DFT results

| formula | system | method | remark | result |
|---|---|---|---|---|
| β-Si3N4(0001) with 6.0 NH2 and 6.0 NH per nm², after adsorbing 5.3 HF per nm² | 1.50 nm² surface cell | r2SCAN+rVV10 | - | mean Bader charge (added F bonded to 1 Si) -0.89 e; mean F-Si bond length (added F bonded to 1 Si) 1.604 Å |
| HBr-covered Si(111)-(2×2) adatom–rest-atom reconstruction (3.9 HBr per nm², starting from the bare surface) | 1.53 nm² surface cell | r2SCAN+rVV10 | a rebuilt layer, which a real surface needn't reach | mean Bader charge (added H bonded to 1 Si) -0.65 e; mean H-Si bond length (added H bonded to 1 Si) 1.488 Å |
| initially bare (110) surface of rutile SnO2 after exchanging 7.0 oxygen atoms per square nanometer for 2 fluorine atoms apiece | 1.29 nm² surface cell | r2SCAN+rVV10 | a rebuilt layer, which a real surface needn't reach; sensitive to the slab's thickness | mean Bader charge (added F bonded to 1 Sn) -0.69 e; mean F-Sn bond length (added F bonded to 1 Sn) 1.890 Å |
| Si0.5Ge0.5(100) p(2×2) buckled-dimer surface with 1.6 H atoms nm⁻² adsorbed on the initially clean surface | 1.23 nm² surface cell | r2SCAN+rVV10 | one random arrangement of the alloy | mean Bader charge (added H bonded to 1 Si) -0.67 e; mean H-Si bond length (added H bonded to 1 Si) 1.493 Å |
| initially bare NiSi(010), in the setting Pnma, whose b is the shortest axis, after adsorbing 10.6 S per nm² | 1.13 nm² cell | r2SCAN+rVV10 | a rebuilt layer, which a real surface needn't reach; the starting surface has a lower form | mean Bader charge (added S bonded to 2 Si) -1.29 e; mean S-Si bond length (added S bonded to 2 Si) 2.170 Å |
| (0001) surface of GaN, three quarters of its topmost gallium atoms capped by NH2 and the remainder by NH3, after exchanging 1.0 NH2 per square nanometer for chlorine | 1.05 nm² surface cell | r2SCAN+rVV10 | the polar slab has an unscreened field | mean Bader charge (added Cl bonded to 1 Ga) -0.68 e; mean Cl-Ga bond length (added Cl bonded to 1 Ga) 2.306 Å |
| clean ZrN(100) surface after uptake of 7.2 F atoms/nm² | 0.84 nm² surface cell | r2SCAN+rVV10 | - | mean Bader charge (added F bonded to 1 Zr) -0.68 e; mean F-Zr bond length (added F bonded to 1 Zr) 1.897 Å |
| surface-fluorinated bixbyite Y2O3(111) (3.1 × 10¹⁴ bridging F/cm²) after HF uptake of 0.5 × 10¹⁴ cm⁻² | 1.94 nm² surface cell | r2SCAN+rVV10 | - | mean Bader charge (added H bonded to 1 O) 0.56 e; mean H-O bond length (added H bonded to 1 O) 0.963 Å |
| Rh(111) + 8.0 Cl/nm² (adsorbed on the bare surface) | 0.75 nm² surface cell | r2SCAN+rVV10 | r2SCAN+rVV10's magnetism here may be an artefact | mean Bader charge (added Cl bonded to 3 Rh, in an fcc hollow) -0.38 e; mean Cl-Rh bond length (added Cl bonded to 3 Rh, in an fcc hollow) 2.504 Å |
| initially bare rutile GeO2(110), after replacing 3.7 O per nm² by 2 Cl each | 1.07 nm² cell | r2SCAN+rVV10 | sensitive to the slab's thickness | mean Bader charge (added Cl bonded to 2 Ge) -0.50 e; mean Cl-Ge bond length (added Cl bonded to 2 Ge) 2.305 Å |